With r²SCAN, we obtain for Ce2SrO4 [P6_3/mmc] a compression modulus of 102 GPa.